BiAg2F6 [C2/m, No. 12] / r2SCAN meta-GGA / calculated minimum direct band gap: 0.35 eV / bandgap calculated with spin–orbit coupling (SOC): 0.34 eV
AgRbSe [P63/mmc, No. 194] / r2SCAN+rVV10 / formation energy from the elements: -0.80 eV per atom